DFT results

| Formula | Symmetry | Case | Method | Remark | Result |
|---|---|---|---|---|---|
| Mg12Hf11CrB47C | Cm | - | DFT (PBEsol) | - | G 150 GPa; modulus of elasticity in tension 357 GPa |
| ReN | Pm-3m | (100) surface, slab: large | the study of adsorption in BEEF-vdW (on RPBE's structures) | - | σ_BEEF-vdW(ΔE_ads(H)) 0.06 eV; σ_BEEF-vdW(ΔE_ads(N)) 0.18 eV; Bayesian error estimate (BEEF-vdW) for the difference in hydrogen and nitrogen adsorption energies 0.14 eV |
| Mn₂GeSi₄O₁₂ | P1̄ | - | r2SCAN+U+rVV10 | - | max. atomic moment 4.13 μB; magnetization 0.00 T; energy of the lowest non-ferromagnetic order relative to the ferromagnetic state -36 meV per magnetic atom |
| CaMgMo₆S₈ | P1̄ | - | hybrid DFT (HSE06) | - | bandgap calculated with spin–orbit coupling (SOC) 2.00 eV |
| Au₂SiTe₃ | Cmc2₁ | - | hybrid DFT (HSE06) | - | magnetic moment 0.00 μ_B/atom |
| SrUPt2 | Pmmn | - | DFT (r2SCAN) | - | max. atomic moment 2.21 μB; magnetization 0.00 T; absolute spin polarisation at the Fermi level 0.00 %; energy of the lowest non-ferromagnetic order relative to the ferromagnetic state -19 meV per magnetic atom |
| C15b HfNi₅ | - | (100) slab | DFT (r2SCAN) | - | surface energy 2.41 J/m2 |
| Ca₁₅Ge₉O₃₂ | P1 | - | DFT (r2SCAN) | - | ΔHf -2.70 eV/atom |
| LaAuSn | F4̄3m | (100) slab | DFT (r2SCAN) | may be polar | surface energy 1.06 J/m2 |
| Ti12Co14Al33 | R-3m | - | DFT (r2SCAN) | - | ΔHf -0.51 eV/atom |
| MgTiPt₂ | Pmmn | - | RPBE | - | Ead of H using RPBE -0.20 eV |
| Sr₁₂PdSn₅O₂₄ | P1̄ | (120) slab | DFT (r2SCAN) | - | surface energy 1.11 J/m2 |
| Li₂Ti₂As₂O | I4/mmm | - | DFT (r2SCAN) | - | mean atomic volume 15.9 Å^3/atom |
| ordered In₀.₅Al₀.₅P | P4̄m2 | - | hybrid DFT (HSE06) | - | mean atomic volume 22.9 Å^3/atom |
| Na₈Bi₃Nb₄SbO₂₄ | R3 | - | DFT (r2SCAN) | - | G 37 GPa; modulus of elasticity in tension 96 GPa |
| Ra₃MgAu₅ | Pmmn | - | DFT (r2SCAN) | - | mass density 10.17 g/cc; energy above the convex hull of competing phases -1 meV/atom; energy of cohesion 3.28 eV/atom; DOS at EF 0.39 per eV per atom |
| GeS2 | I213 | (110) surface | r2SCAN+rVV10 | - | surface energy 0.28 J/m2 |
| HfMnIr2 | Fm-3m | - | DFT (r2SCAN) | - | mass density 16.20 g/cc; energy above the convex hull of competing phases 28 meV/atom; energy of cohesion 6.79 eV/atom; DOS at EF 0.19 per eV per atom |
| LiCaP | Pnma | - | DFT (r2SCAN) | - | mass density 2.27 g/cc; energy above the convex hull of competing phases -80 meV/atom; energy of cohesion 3.55 eV/atom |
| Ti₅ZnSb₃ | P6₃/mcm | - | DFT (PBEsol) | - | mean atomic volume 17.2 Å^3/atom |
| Rb2Ti30Mo6N39 | P-31m | - | DFT (r2SCAN) | - | magnetic moment 0.00 μ_B/atom |
| Na₆Hf₆Ta₁₅N₂₈ | P3̄ | - | DFT (r2SCAN) | - | mean atomic volume 11.7 Å^3/atom |
| KBiO₃ | R3̄ | - | the study of doping limits (r2SCAN, against HSE06's band edges) | - | p-type Fermi-level pinning energy above the valence-band maximum 1.91 eV; n-type Fermi-level limit below EC -1.51 eV |
| Ni4N | Pm-3m | - | DFT (r2SCAN) | the magnetic order is undecided | magnetic moment 0.17 μ_B/atom |